Calculated properties

r²SCAN predicts that GaNbO4 in Pnc2 has a shear elastic modulus of 73.7 GPa and an E-modulus of 197 GPa.
r²SCAN gives Ag₂KGeTe₄ in I4̄2m a shear elastic modulus of 10 GPa and an E-modulus of 27 GPa.
r²SCAN gives PdPbF₆ in R3̄m a shear elastic modulus of 21 GPa and an E-modulus of 57 GPa.
r²SCAN+rVV10 gives BiRb₃Br₆ in P2₁/c a shear elastic modulus of 5 GPa and an E-modulus of 12 GPa.
r²SCAN predicts that Gd2CoGa3 in P6/mmm has a shear elastic modulus of 56 GPa and an E-modulus of 137 GPa.
r²SCAN predicts that BaNiC₂O₆ in P3̄1c has a shear elastic modulus of 24 GPa and an E-modulus of 67 GPa.
r²SCAN predicts that Tl2HfS3 in C2/m has a shear elastic modulus of 19 GPa and an E-modulus of 50 GPa.
r²SCAN predicts that AlMg₂SbO₆ in R3 has a shear elastic modulus of 100.4 GPa and an E-modulus of 252 GPa.